Simulation summary

Crystal & Space group & lab value & Functional & Calculated band gap [eV] \\
\hline
Sc₂S₃ & #12 & Sc2S3 (Fddd): band gap 2.8 eV & PBEsol & 0.8 \\